According to GFN1-xTB (tight binding), AlGa5P4As2 (space group No. 156) ([11-20] axis strained uniaxially by -0.8%) has a volume per atom of 23.8 Å³/atom.